Relaxed structures from a DFT study of Ni on Si's site at the threading edge (a-type) dislocation in SiC (P63mc)

They can include metastable forms and reference structures, such as a clean host or a free molecule. Learned potentials proposed many of the starting structures, and made any amorphous part.

The defect in the perfect supercell (C240NiSi239, net moment 2 μB), relaxed in r2SCAN:
480
Lattice="15.3883 -15.992 0 15.3883 15.992 0 0 0 10.0766" pbc="T T T"
Si 13.851 -13.327 0.007
Si 16.925 -13.314 0.002
Si 12.312 -10.661 0.003
Si 15.388 -10.656 0.004
Si 18.469 -10.655 0.003
Si 10.772 -7.995 0
Si 13.849 -7.993 0.001
Si 16.928 -7.993 0.001
Si 20.007 -7.992 0.001
Si 15.388 -5.329 0
Si 18.466 -5.329 0
Si 21.544 -5.329 0
Si 24.621 -5.331 0
Si 16.927 -2.664 -0.001
Si 20.005 -2.664 0
Si 23.082 -2.665 0.001
Si 26.159 -2.667 0.001
Si 18.466 0 -0.001
Si 21.544 0 0
Si 24.62 -0.001 0.002
Si 27.695 -0.002 0.004
Si 30.765 -0.003 0.001
Si 20.006 2.665 -0.001
Si 23.084 2.665 0.001
Si 26.162 2.665 0.003
Si 21.545 5.33 -0.001
Si 24.623 5.331 0
Si 7.695 7.997 -0.001
Si 10.772 7.994 -0.001
Si 12.309 10.658 0
Si 13.846 13.321 0.002
C 13.851 -13.327 1.895
C 16.927 -13.317 1.895
C 12.313 -10.662 1.891
C 15.389 -10.658 1.893
C 18.468 -10.656 1.891
C 7.694 -7.996 1.887
C 10.772 -7.996 1.889
C 13.85 -7.994 1.89
C 16.927 -7.993 1.89
C 20.006 -7.993 1.889
C 6.154 -5.331 1.884
C 9.232 -5.33 1.886
C 12.31 -5.33 1.888
C 15.388 -5.329 1.889
C 18.466 -5.329 1.889
C 21.544 -5.329 1.889
C 24.621 -5.331 1.889
C 4.613 -2.666 1.877
C 7.692 -2.664 1.883
C 10.77 -2.665 1.886
C 13.848 -2.665 1.887
C 16.927 -2.664 1.888
C 20.005 -2.664 1.889
C 23.082 -2.665 1.889
C 26.159 -2.666 1.89
C 3.072 0.003 1.875
C 6.154 0.003 1.877
C 9.232 0.001 1.884
C 12.31 0 1.886
C 15.388 0 1.887
C 18.466 0 1.888
C 21.544 0 1.889
C 24.621 0 1.89
C 27.697 -0.002 1.892
C 30.768 -0.004 1.895
C 4.619 2.669 1.882
C 7.695 2.667 1.885
C 10.772 2.665 1.886
C 13.85 2.665 1.887
C 16.928 2.665 1.888
C 20.006 2.665 1.888
C 23.084 2.665 1.889
C 26.162 2.665 1.892
C 6.157 5.333 1.887
C 9.234 5.331 1.887
C 12.311 5.33 1.887
C 15.389 5.329 1.887
C 18.467 5.33 1.887
C 21.545 5.33 1.888
C 24.623 5.33 1.889
C 7.695 7.997 1.888
C 10.772 7.995 1.888
C 13.849 7.994 1.887
C 16.927 7.994 1.887
C 20.005 7.995 1.886
C 12.309 10.659 1.889
C 15.388 10.658 1.887
C 18.465 10.659 1.884
C 13.846 13.322 1.89
C 16.926 13.323 1.882
Si 15.391 -14.217 2.523
Si 13.852 -11.55 2.524
Si 16.929 -11.544 2.523
Si 9.234 -8.885 2.519
Si 12.312 -8.884 2.521
Si 15.389 -8.882 2.522
Si 18.467 -8.88 2.521
Si 21.544 -8.882 2.519
Si 7.693 -6.219 2.517
Si 10.771 -6.219 2.518
Si 13.849 -6.218 2.52
Si 16.927 -6.217 2.52
Si 20.005 -6.217 2.52
Si 23.082 -6.218 2.52
Si 6.153 -3.553 2.512
Si 9.231 -3.553 2.516
Si 12.309 -3.553 2.518
Si 15.388 -3.553 2.519
Si 18.466 -3.552 2.52
Si 21.544 -3.553 2.52
Si 24.621 -3.554 2.521
Si 1.535 -0.892 2.508
Si 4.616 -0.889 2.5
Si 7.692 -0.887 2.512
Si 10.77 -0.888 2.516
Si 13.849 -0.888 2.518
Si 16.927 -0.888 2.519
Si 20.005 -0.888 2.52
Si 23.083 -0.888 2.521
Si 26.16 -0.89 2.522
Si 29.234 -0.893 2.523
Si 3.079 1.782 2.508
Si 6.155 1.779 2.513
Si 9.233 1.778 2.516
Si 12.311 1.777 2.517
Si 15.389 1.777 2.518
Si 18.467 1.777 2.519
Si 21.545 1.777 2.52
Si 24.623 1.776 2.521
Si 27.701 1.775 2.524
Si 4.618 4.445 2.518
Si 7.695 4.443 2.517
Si 10.772 4.442 2.518
Si 13.85 4.441 2.518
Si 16.928 4.441 2.518
Si 20.006 4.442 2.519
Si 23.084 4.442 2.52
Si 26.162 4.442 2.522
Si 9.233 7.107 2.519
Si 12.31 7.106 2.518
Si 15.388 7.106 2.518
Si 18.466 7.106 2.518
Si 21.544 7.107 2.518
Si 10.771 9.771 2.52
Si 13.849 9.771 2.519
Si 16.927 9.771 2.517
Si 20.004 9.772 2.516
Si 12.309 12.435 2.521
Si 15.387 12.435 2.517
Si 18.464 12.437 2.513
C 15.397 -14.22 4.421
C 13.854 -11.553 4.42
C 16.932 -11.546 4.418
C 9.234 -8.885 4.414
C 12.312 -8.886 4.416
C 15.39 -8.884 4.417
C 18.468 -8.881 4.415
C 21.544 -8.882 4.414
C 7.694 -6.219 4.412
C 10.771 -6.219 4.413
C 13.849 -6.219 4.415
C 16.927 -6.217 4.415
C 20.005 -6.216 4.415
C 23.082 -6.218 4.414
C 6.154 -3.554 4.408
C 9.231 -3.553 4.411
C 12.309 -3.553 4.413
C 15.388 -3.553 4.414
C 18.466 -3.552 4.414
C 21.544 -3.552 4.415
C 24.621 -3.554 4.415
C 1.542 -0.897 4.399
C 4.623 -0.892 4.391
C 7.693 -0.887 4.408
C 10.771 -0.888 4.411
C 13.849 -0.888 4.413
C 16.927 -0.888 4.414
C 20.005 -0.888 4.414
C 23.084 -0.888 4.415
C 26.162 -0.89 4.417
C 29.237 -0.895 4.417
C 3.086 1.778 4.399
C 6.157 1.778 4.408
C 9.233 1.777 4.41
C 12.311 1.777 4.412
C 15.389 1.777 4.413
C 18.467 1.777 4.414
C 21.546 1.777 4.415
C 24.624 1.777 4.416
C 27.704 1.775 4.42
C 4.619 4.445 4.412
C 7.695 4.443 4.412
C 10.772 4.442 4.412
C 13.85 4.441 4.413
C 16.928 4.441 4.413
C 20.006 4.442 4.413
C 23.084 4.442 4.415
C 26.163 4.441 4.417
C 9.233 7.107 4.413
C 12.31 7.106 4.413
C 15.388 7.106 4.413
C 18.467 7.106 4.412
C 21.545 7.107 4.413
C 10.771 9.771 4.414
C 13.848 9.77 4.413
C 16.927 9.77 4.412
C 20.005 9.771 4.41
C 12.309 12.435 4.415
C 15.387 12.434 4.412
C 18.465 12.435 4.408
Si 13.858 -13.331 5.045
Si 16.942 -13.336 5.038
Si 12.314 -10.663 5.041
Si 15.392 -10.663 5.043
Si 18.47 -10.657 5.041
Si 7.695 -7.996 5.036
Si 10.773 -7.997 5.038
Si 13.851 -7.996 5.039
Si 16.928 -7.994 5.04
Si 20.006 -7.992 5.039
Si 6.154 -5.331 5.034
Si 9.232 -5.33 5.035
Si 12.31 -5.33 5.037
Si 15.388 -5.33 5.038
Si 18.466 -5.329 5.039
Si 21.544 -5.329 5.038
Si 24.621 -5.331 5.038
Si 4.614 -2.664 5.027
Si 7.691 -2.664 5.032
Si 10.77 -2.665 5.035
Si 13.849 -2.665 5.037
Si 16.927 -2.664 5.038
Si 20.005 -2.664 5.038
Si 23.083 -2.665 5.039
Si 26.16 -2.667 5.04
Si 0.014 -0.009 5.039
Si 3.079 -0.001 5.005
Si 6.153 0.001 5.027
Si 9.232 0.001 5.033
Si 12.31 0 5.036
Si 15.388 0 5.037
Si 18.466 0 5.038
Si 21.545 0 5.039
Si 24.623 0 5.04
Si 27.703 -0.002 5.043
Si 4.62 2.669 5.032
Si 7.695 2.666 5.034
Si 10.772 2.665 5.035
Si 13.85 2.665 5.036
Si 16.928 2.665 5.037
Si 20.006 2.665 5.038
Si 23.085 2.665 5.039
Si 26.164 2.664 5.041
Si 6.157 5.333 5.037
Si 9.234 5.331 5.036
Si 12.311 5.33 5.037
Si 15.389 5.329 5.037
Si 18.467 5.33 5.037
Si 21.545 5.33 5.037
Si 24.623 5.33 5.039
Si 7.695 7.997 5.038
Si 10.771 7.995 5.037
Si 13.849 7.994 5.037
Si 16.927 7.994 5.036
Si 20.005 7.995 5.035
Si 12.309 10.658 5.038
Si 15.387 10.658 5.036
Si 18.466 10.659 5.034
Si 13.848 13.321 5.041
Si 16.926 13.322 5.032
C 13.861 -13.333 6.934
C 16.966 -13.262 6.917
C 12.314 -10.664 6.93
C 15.394 -10.661 6.931
C 18.478 -10.643 6.929
C 7.694 -7.996 6.925
C 10.773 -7.997 6.927
C 13.851 -7.996 6.928
C 16.928 -7.993 6.928
C 20.009 -7.988 6.927
C 6.153 -5.329 6.922
C 9.232 -5.33 6.924
C 12.31 -5.331 6.926
C 15.388 -5.329 6.927
C 18.466 -5.328 6.927
C 21.545 -5.327 6.927
C 24.621 -5.331 6.927
C 4.611 -2.662 6.917
C 7.69 -2.663 6.921
C 10.77 -2.665 6.924
C 13.848 -2.665 6.926
C 16.927 -2.664 6.926
C 20.005 -2.664 6.927
C 23.083 -2.664 6.928
C 26.159 -2.667 6.928
C 3.114 -0.019 6.863
C 6.15 0.002 6.917
C 9.23 0 6.922
C 12.309 0 6.924
C 15.388 0 6.926
C 18.466 0 6.926
C 21.545 0 6.927
C 24.623 0 6.928
C 27.701 -0.004 6.931
C 4.625 2.678 6.921
C 7.697 2.668 6.922
C 10.773 2.665 6.924
C 13.85 2.664 6.925
C 16.928 2.665 6.926
C 20.006 2.665 6.926
C 23.085 2.665 6.928
C 26.165 2.664 6.93
C 6.16 5.336 6.926
C 9.234 5.331 6.925
C 12.311 5.329 6.925
C 15.389 5.329 6.925
C 18.467 5.329 6.926
C 21.545 5.33 6.926
C 24.623 5.33 6.928
C 7.696 7.998 6.926
C 10.771 7.993 6.926
C 13.849 7.992 6.926
C 16.927 7.993 6.925
C 20.006 7.994 6.924
C 12.307 10.654 6.927
C 15.386 10.654 6.925
C 18.465 10.657 6.922
C 13.84 13.307 6.928
C 16.92 13.313 6.921
C 15.35 15.926 6.916
Si 3.055 -1.776 7.548
Si 4.605 0.908 7.548
Si 12.317 -12.442 7.562
Si 15.398 -12.447 7.574
Si 18.485 -12.421 7.566
Si 10.774 -9.774 7.559
Si 13.851 -9.774 7.562
Si 16.933 -9.77 7.561
Si 20.013 -9.762 7.559
Si 9.233 -7.107 7.557
Si 12.311 -7.108 7.558
Si 15.389 -7.106 7.559
Si 18.468 -7.104 7.559
Si 21.547 -7.103 7.558
Si 4.612 -4.443 7.553
Si 7.692 -4.441 7.554
Si 10.771 -4.442 7.556
Si 13.849 -4.442 7.557
Si 16.927 -4.441 7.558
Si 20.005 -4.44 7.558
Si 23.083 -4.441 7.558
Si 26.16 -4.445 7.559
Si 6.149 -1.773 7.551
Si 9.23 -1.776 7.554
Si 12.309 -1.777 7.556
Si 15.388 -1.777 7.557
Si 18.466 -1.776 7.558
Si 21.544 -1.776 7.558
Si 24.622 -1.777 7.559
Si 27.7 -1.783 7.561
Ni 1.537 0.889 7.551
Si 7.692 0.892 7.553
Si 10.771 0.889 7.555
Si 13.849 0.888 7.556
Si 16.927 0.888 7.557
Si 20.006 0.888 7.558
Si 23.084 0.888 7.559
Si 26.162 0.888 7.562
Si 29.25 0.884 7.573
Si 6.162 3.56 7.554
Si 9.235 3.554 7.555
Si 12.311 3.553 7.556
Si 15.389 3.552 7.556
Si 18.467 3.553 7.557
Si 21.546 3.553 7.558
Si 24.625 3.553 7.559
Si 7.697 6.222 7.557
Si 10.773 6.218 7.557
Si 13.85 6.216 7.556
Si 16.928 6.217 7.556
Si 20.006 6.218 7.556
Si 23.084 6.219 7.557
Si 9.234 8.885 7.558
Si 12.309 8.879 7.557
Si 15.388 8.879 7.556
Si 18.466 8.881 7.555
Si 21.543 8.884 7.555
Si 13.845 11.537 7.559
Si 16.925 11.541 7.554
Si 15.383 14.191 7.565
C 4.613 -4.442 9.446
C 7.692 -4.441 9.448
C 3.069 -1.773 9.44
C 6.151 -1.775 9.445
C 9.23 -1.776 9.448
C 4.61 0.894 9.44
C 7.692 0.89 9.446
C 10.77 0.888 9.449
C 6.157 3.557 9.449
C 9.233 3.554 9.45
C 18.466 8.883 9.45
C 21.543 8.885 9.45
C 16.925 11.547 9.449
C 12.313 -12.439 9.456
C 15.385 -12.43 9.461
C 18.469 -12.428 9.456
C 10.773 -9.773 9.454
C 13.849 -9.77 9.455
C 16.928 -9.769 9.455
C 20.008 -9.767 9.454
C 9.233 -7.107 9.451
C 12.31 -7.106 9.453
C 15.388 -7.106 9.454
C 18.467 -7.105 9.453
C 21.546 -7.105 9.453
C 10.771 -4.441 9.45
C 13.849 -4.441 9.452
C 16.927 -4.441 9.453
C 20.005 -4.441 9.453
C 23.083 -4.441 9.453
C 26.16 -4.444 9.453
C 12.309 -1.777 9.45
C 15.387 -1.777 9.452
C 18.466 -1.776 9.452
C 21.544 -1.776 9.453
C 24.621 -1.777 9.454
C 27.697 -1.779 9.455
C 1.504 0.91 9.51
C 13.849 0.888 9.451
C 16.927 0.888 9.452
C 20.005 0.888 9.453
C 23.082 0.888 9.454
C 26.158 0.888 9.455
C 29.229 0.888 9.461
C 12.311 3.553 9.45
C 15.389 3.553 9.451
C 18.467 3.553 9.452
C 21.545 3.553 9.453
C 24.623 3.554 9.454
C 7.696 6.221 9.451
C 10.773 6.218 9.451
C 13.85 6.217 9.451
C 16.928 6.217 9.451
C 20.006 6.218 9.451
C 23.084 6.219 9.452
C 9.234 8.885 9.452
C 12.31 8.881 9.452
C 15.388 8.881 9.451
C 13.847 11.544 9.453
C 15.381 14.208 9.456
Si 7.694 -7.996 10.075
Si 6.153 -5.33 10.072
Si 9.232 -5.33 10.074
Si 12.31 -5.329 10.075
Si 4.611 -2.663 10.065
Si 7.691 -2.664 10.071
Si 10.77 -2.664 10.073
Si 13.848 -2.665 10.075
Si 3.066 0.007 10.053
Si 6.15 0.003 10.065
Si 9.23 0.001 10.072
Si 12.309 0 10.074
Si 15.388 0 10.075
Si 4.616 2.671 10.072
Si 7.694 2.667 10.072
Si 10.772 2.665 10.074
Si 13.85 2.665 10.075
Si 16.928 2.665 10.075
Si 6.157 5.334 10.075
Si 9.234 5.331 10.075
Si 12.311 5.329 10.075
Si 15.389 5.329 10.075
Si 18.467 5.329 10.075
Si 13.849 7.994 10.075
Si 16.927 7.994 10.074
Si 20.005 7.995 10.074
Si 15.387 10.658 10.075
Si 18.464 10.66 10.072
Si 16.922 13.325 10.072

The defect in the perfect supercell (C240NiSi239, net moment 2 μB), relaxed in r2SCAN:
480
Lattice="15.3883 -15.992 0 15.3883 15.992 0 0 0 10.0766" pbc="T T T"
Si 16.933 -13.303 0.004
Si 6.154 -5.33 0.002
Si 9.232 -5.331 0
Si 4.612 -2.663 0.005
Si 7.692 -2.665 0.002
Si 10.77 -2.665 0
Ni 0.006 -0.004 0.016
Si 3.065 0.001 0.017
Si 6.152 0 0.004
Si 9.231 0 0.001
Si 12.31 0 -0.001
Si 4.615 2.671 0.002
Si 7.693 2.666 0.001
Si 10.771 2.665 0
Si 13.85 2.665 -0.001
Si 6.156 5.333 -0.001
Si 9.232 5.329 -0.001
Si 12.31 5.329 -0.001
Si 15.389 5.329 -0.001
Si 18.467 5.33 -0.001
Si 13.848 7.993 -0.001
Si 16.927 7.995 0.001
Si 20.005 7.996 0
Si 12.303 10.651 -0.001
Si 15.383 10.658 0.002
Si 18.465 10.662 0.004
Si 13.832 13.309 0.004
Si 16.92 13.337 0.017
C 13.861 -13.332 1.88
C 16.936 -13.317 1.89
C 12.315 -10.663 1.883
C 15.391 -10.658 1.884
C 18.469 -10.655 1.887
C 7.695 -7.997 1.888
C 10.773 -7.997 1.886
C 13.85 -7.994 1.885
C 16.928 -7.992 1.886
C 20.006 -7.992 1.887
C 6.155 -5.331 1.89
C 9.233 -5.331 1.888
C 12.31 -5.33 1.887
C 15.388 -5.328 1.887
C 18.466 -5.328 1.886
C 21.543 -5.329 1.886
C 24.62 -5.333 1.886
C 4.615 -2.665 1.894
C 7.693 -2.665 1.891
C 10.771 -2.665 1.889
C 13.849 -2.664 1.887
C 16.927 -2.664 1.887
C 20.005 -2.664 1.886
C 23.082 -2.666 1.885
C 26.159 -2.67 1.883
C 3.083 0 1.899
C 6.156 0 1.892
C 9.233 0 1.89
C 12.31 0 1.888
C 15.389 0.001 1.887
C 18.467 0.001 1.887
C 21.546 0 1.885
C 24.625 -0.002 1.883
C 27.709 -0.007 1.879
C 4.618 2.668 1.89
C 7.694 2.666 1.889
C 10.772 2.665 1.889
C 13.85 2.665 1.888
C 16.928 2.665 1.887
C 20.007 2.665 1.886
C 23.087 2.664 1.885
C 26.167 2.662 1.882
C 6.156 5.332 1.888
C 9.232 5.33 1.888
C 12.31 5.329 1.888
C 15.389 5.329 1.888
C 18.467 5.33 1.888
C 21.546 5.33 1.887
C 24.625 5.329 1.885
C 7.693 7.996 1.887
C 10.77 7.993 1.888
C 13.849 7.993 1.888
C 16.927 7.994 1.889
C 20.006 7.995 1.889
C 12.307 10.655 1.888
C 15.387 10.658 1.89
C 18.466 10.659 1.892
C 13.846 13.314 1.89
C 16.93 13.321 1.899
C 0.028 -0.016 1.963
Si 15.404 -14.217 2.51
Si 13.855 -11.551 2.512
Si 16.931 -11.543 2.519
Si 9.234 -8.886 2.517
Si 12.312 -8.885 2.516
Si 15.389 -8.881 2.516
Si 18.467 -8.88 2.518
Si 21.543 -8.883 2.518
Si 7.694 -6.22 2.52
Si 10.772 -6.219 2.518
Si 13.849 -6.217 2.518
Si 16.927 -6.216 2.518
Si 20.005 -6.217 2.518
Si 23.081 -6.219 2.518
Si 6.155 -3.554 2.523
Si 9.232 -3.554 2.52
Si 12.31 -3.553 2.519
Si 15.388 -3.552 2.518
Si 18.466 -3.552 2.518
Si 21.543 -3.553 2.517
Si 24.62 -3.556 2.516
Si 1.553 -0.897 2.535
Si 4.62 -0.888 2.526
Si 7.695 -0.888 2.522
Si 10.771 -0.888 2.52
Si 13.849 -0.888 2.519
Si 16.928 -0.887 2.518
Si 20.006 -0.887 2.517
Si 23.085 -0.889 2.515
Si 26.165 -0.892 2.511
Si 29.247 -0.901 2.51
Si 3.081 1.779 2.522
Si 6.156 1.778 2.521
Si 9.233 1.777 2.52
Si 12.31 1.777 2.519
Si 15.389 1.777 2.519
Si 18.468 1.777 2.518
Si 21.547 1.777 2.516
Si 24.626 1.775 2.514
Si 27.708 1.772 2.509
Si 4.617 4.445 2.52
Si 7.694 4.442 2.52
Si 10.771 4.442 2.519
Si 13.85 4.442 2.519
Si 16.928 4.442 2.519
Si 20.007 4.442 2.518
Si 23.085 4.441 2.517
Si 26.164 4.44 2.514
Si 9.231 7.106 2.519
Si 12.31 7.106 2.519
Si 15.388 7.106 2.52
Si 18.466 7.106 2.52
Si 21.545 7.106 2.519
Si 10.769 9.769 2.519
Si 13.848 9.77 2.52
Si 16.926 9.77 2.521
Si 20.005 9.771 2.522
Si 12.307 12.431 2.519
Si 15.388 12.433 2.522
Si 18.467 12.434 2.526
C 15.393 -14.212 4.412
C 13.852 -11.547 4.405
C 16.929 -11.544 4.411
C 9.234 -8.885 4.412
C 12.311 -8.884 4.411
C 15.389 -8.881 4.411
C 18.466 -8.881 4.412
C 21.543 -8.884 4.413
C 7.694 -6.219 4.415
C 10.771 -6.219 4.413
C 13.849 -6.217 4.412
C 16.927 -6.216 4.412
C 20.004 -6.217 4.412
C 23.081 -6.22 4.412
C 6.154 -3.554 4.418
C 9.232 -3.553 4.415
C 12.31 -3.553 4.413
C 15.388 -3.552 4.413
C 18.466 -3.552 4.412
C 21.543 -3.553 4.411
C 24.619 -3.556 4.41
C 1.551 -0.896 4.429
C 4.618 -0.888 4.421
C 7.694 -0.888 4.417
C 10.771 -0.888 4.415
C 13.849 -0.887 4.413
C 16.927 -0.887 4.413
C 20.006 -0.887 4.412
C 23.083 -0.889 4.41
C 26.16 -0.892 4.405
C 29.238 -0.895 4.412
C 3.079 1.778 4.417
C 6.155 1.777 4.416
C 9.232 1.777 4.415
C 12.31 1.777 4.414
C 15.389 1.777 4.413
C 18.467 1.777 4.412
C 21.546 1.777 4.411
C 24.624 1.776 4.409
C 27.703 1.775 4.404
C 4.616 4.444 4.414
C 7.693 4.442 4.414
C 10.771 4.442 4.414
C 13.849 4.442 4.414
C 16.928 4.442 4.413
C 20.006 4.442 4.413
C 23.084 4.442 4.411
C 26.163 4.441 4.409
C 9.231 7.106 4.413
C 12.31 7.106 4.414
C 15.388 7.106 4.414
C 18.466 7.107 4.414
C 21.544 7.107 4.413
C 10.769 9.77 4.413
C 13.848 9.771 4.414
C 16.927 9.771 4.416
C 20.004 9.772 4.416
C 12.307 12.433 4.411
C 15.388 12.436 4.417
C 18.466 12.435 4.421
Si 13.853 -13.324 5.025
Si 16.929 -13.321 5.034
Si 12.313 -10.661 5.032
Si 15.389 -10.658 5.033
Si 18.467 -10.657 5.037
Si 7.695 -7.997 5.037
Si 10.772 -7.996 5.036
Si 13.85 -7.994 5.035
Si 16.927 -7.993 5.035
Si 20.005 -7.993 5.036
Si 6.154 -5.331 5.04
Si 9.232 -5.33 5.038
Si 12.31 -5.329 5.037
Si 15.388 -5.328 5.036
Si 18.465 -5.328 5.036
Si 21.543 -5.33 5.036
Si 24.619 -5.332 5.036
Si 4.615 -2.665 5.044
Si 7.693 -2.665 5.04
Si 10.771 -2.665 5.038
Si 13.849 -2.664 5.037
Si 16.927 -2.664 5.036
Si 20.005 -2.664 5.035
Si 23.082 -2.666 5.035
Si 26.158 -2.668 5.033
Si 0.005 -0.003 5.025
Si 3.08 0.001 5.046
Si 6.155 0.001 5.042
Si 9.232 0.001 5.039
Si 12.31 0.001 5.038
Si 15.388 0.001 5.037
Si 18.467 0.001 5.036
Si 21.545 0 5.035
Si 24.623 -0.001 5.032
Si 27.699 -0.005 5.025
Si 4.616 2.667 5.04
Si 7.694 2.666 5.039
Si 10.771 2.665 5.038
Si 13.85 2.665 5.037
Si 16.928 2.665 5.037
Si 20.006 2.665 5.036
Si 23.085 2.665 5.034
Si 26.165 2.663 5.03
Si 6.155 5.332 5.038
Si 9.232 5.33 5.038
Si 12.31 5.33 5.038
Si 15.389 5.33 5.038
Si 18.467 5.33 5.037
Si 21.545 5.33 5.036
Si 24.623 5.33 5.034
Si 7.693 7.996 5.037
Si 10.77 7.994 5.037
Si 13.849 7.994 5.038
Si 16.927 7.995 5.039
Si 20.005 7.995 5.039
Si 12.308 10.658 5.037
Si 15.387 10.659 5.04
Si 18.465 10.659 5.042
Si 13.846 13.322 5.034
Si 16.927 13.323 5.046
C 13.852 -13.32 6.91
C 16.927 -13.317 6.919
C 12.312 -10.66 6.922
C 15.389 -10.655 6.921
C 18.467 -10.656 6.925
C 7.694 -7.996 6.926
C 10.772 -7.995 6.925
C 13.849 -7.993 6.924
C 16.927 -7.992 6.924
C 20.005 -7.993 6.925
C 6.153 -5.33 6.929
C 9.232 -5.33 6.927
C 12.309 -5.329 6.925
C 15.387 -5.328 6.925
C 18.465 -5.328 6.925
C 21.543 -5.33 6.924
C 24.619 -5.333 6.924
C 4.611 -2.663 6.933
C 7.691 -2.664 6.929
C 10.77 -2.664 6.927
C 13.848 -2.664 6.926
C 16.927 -2.664 6.925
C 20.004 -2.664 6.924
C 23.081 -2.666 6.923
C 26.156 -2.668 6.921
C 0 0 6.918
C 3.074 0.004 6.935
C 6.152 0.002 6.931
C 9.231 0.001 6.928
C 12.31 0.001 6.927
C 15.388 0.001 6.926
C 18.467 0.001 6.925
C 21.545 0 6.924
C 24.622 -0.001 6.921
C 27.695 -0.006 6.91
C 4.615 2.667 6.929
C 7.693 2.666 6.928
C 10.771 2.665 6.927
C 13.849 2.665 6.926
C 16.928 2.665 6.926
C 20.006 2.665 6.925
C 23.085 2.665 6.923
C 26.164 2.664 6.92
C 6.155 5.332 6.926
C 9.232 5.33 6.926
C 12.31 5.33 6.926
C 15.389 5.33 6.926
C 18.467 5.33 6.926
C 21.545 5.33 6.925
C 24.623 5.33 6.923
C 7.693 7.996 6.925
C 10.77 7.994 6.926
C 13.849 7.994 6.927
C 16.927 7.995 6.928
C 20.004 7.996 6.927
C 12.308 10.657 6.925
C 15.386 10.66 6.929
C 18.463 10.662 6.931
C 13.841 13.322 6.919
C 16.922 13.327 6.935
Si 12.315 -12.439 7.549
Si 15.39 -12.432 7.549
Si 27.695 -1.781 7.549
Si 26.164 0.886 7.549
Si 29.233 0.891 7.529
Si 18.466 -12.432 7.557
Si 10.773 -9.773 7.554
Si 13.85 -9.77 7.553
Si 16.928 -9.768 7.554
Si 20.006 -9.769 7.556
Si 9.233 -7.107 7.557
Si 12.31 -7.106 7.555
Si 15.388 -7.105 7.555
Si 18.466 -7.105 7.556
Si 21.544 -7.106 7.556
Si 4.613 -4.441 7.561
Si 7.692 -4.442 7.559
Si 10.77 -4.441 7.557
Si 13.849 -4.441 7.556
Si 16.927 -4.44 7.556
Si 20.004 -4.441 7.556
Si 23.081 -4.442 7.555
Si 26.157 -4.445 7.555
Si 3.07 -1.773 7.566
Si 6.152 -1.775 7.561
Si 9.231 -1.776 7.559
Si 12.309 -1.776 7.557
Si 15.388 -1.776 7.556
Si 18.466 -1.776 7.556
Si 21.543 -1.777 7.555
Si 24.62 -1.778 7.553
Si 1.529 0.902 7.558
Si 4.612 0.892 7.564
Si 7.692 0.889 7.56
Si 10.771 0.889 7.558
Si 13.849 0.889 7.557
Si 16.928 0.889 7.556
Si 20.006 0.889 7.555
Si 23.085 0.888 7.553
Si 6.155 3.555 7.559
Si 9.232 3.553 7.558
Si 12.31 3.553 7.558
Si 15.389 3.553 7.557
Si 18.467 3.553 7.556
Si 21.546 3.553 7.555
Si 24.625 3.552 7.553
Si 7.694 6.219 7.557
Si 10.771 6.217 7.557
Si 13.849 6.218 7.558
Si 16.928 6.218 7.558
Si 20.006 6.219 7.557
Si 23.084 6.218 7.556
Si 9.232 8.883 7.556
Si 12.309 8.881 7.557
Si 15.387 8.883 7.559
Si 18.465 8.884 7.559
Si 21.543 8.884 7.558
Si 13.845 11.546 7.558
Si 16.922 11.551 7.564
Si 15.372 14.217 7.558
C 12.319 -12.441 9.445
C 15.396 -12.424 9.444
C 10.775 -9.775 9.449
C 13.851 -9.768 9.448
C 16.93 -9.765 9.449
C 15.388 -7.104 9.45
C 23.081 -4.442 9.45
C 26.156 -4.448 9.449
C 21.543 -1.777 9.449
C 24.619 -1.78 9.448
C 27.691 -1.79 9.444
C 23.087 0.888 9.448
C 26.168 0.884 9.445
C 29.207 0.907 9.393
C 1.576 0.951 9.44
C 21.547 3.553 9.45
C 24.628 3.551 9.448
C 15.354 14.151 9.44
C 18.475 -12.419 9.452
C 20.009 -9.765 9.451
C 9.233 -7.108 9.451
C 12.31 -7.106 9.45
C 18.467 -7.103 9.45
C 21.545 -7.105 9.451
C 4.614 -4.441 9.456
C 7.693 -4.442 9.454
C 10.77 -4.441 9.452
C 13.848 -4.44 9.451
C 16.927 -4.44 9.45
C 20.005 -4.44 9.45
C 3.07 -1.773 9.461
C 6.152 -1.776 9.456
C 9.231 -1.777 9.454
C 12.309 -1.776 9.452
C 15.388 -1.776 9.451
C 18.466 -1.776 9.45
C 4.612 0.892 9.458
C 7.691 0.889 9.454
C 10.77 0.888 9.453
C 13.849 0.888 9.452
C 16.928 0.889 9.451
C 20.007 0.889 9.45
C 6.156 3.555 9.453
C 9.232 3.553 9.453
C 12.31 3.552 9.452
C 15.389 3.553 9.452
C 18.468 3.553 9.451
C 7.694 6.219 9.452
C 10.771 6.216 9.452
C 13.85 6.217 9.452
C 16.928 6.218 9.453
C 20.006 6.219 9.452
C 23.085 6.218 9.45
C 9.232 8.882 9.451
C 12.307 8.876 9.451
C 15.388 8.881 9.453
C 18.465 8.885 9.454
C 21.544 8.884 9.453
C 13.838 11.532 9.452
C 16.922 11.551 9.458
Si 13.875 -13.328 10.07
Si 12.317 -10.661 10.072
Si 15.391 -10.651 10.072
Si 18.47 -10.649 10.075
Si 7.695 -7.997 10.075
Si 10.773 -7.996 10.074
Si 13.85 -7.992 10.073
Si 16.928 -7.99 10.074
Si 20.006 -7.991 10.075
Si 12.31 -5.329 10.075
Si 15.388 -5.328 10.074
Si 18.466 -5.328 10.074
Si 21.543 -5.329 10.074
Si 24.618 -5.334 10.074
Si 13.848 -2.664 10.075
Si 16.927 -2.664 10.074
Si 20.005 -2.664 10.074
Si 23.081 -2.666 10.073
Si 26.154 -2.672 10.072
Si 15.388 0.001 10.075
Si 18.467 0.001 10.074
Si 21.546 0 10.073
Si 24.625 -0.004 10.072
Si 27.713 -0.021 10.07
Si 16.928 2.665 10.075
Si 20.007 2.665 10.074
Si 23.087 2.664 10.072
Si 26.169 2.661 10.07
Si 21.546 5.33 10.074
Si 24.625 5.329 10.073
Si 7.693 7.996 10.075
Si 10.769 7.991 10.075
